[r2SCAN meta-GGA] monoclinic barium lead oxide perovskite, in the SrPbO3 lattice: static dielectric constant ε0 = 12.5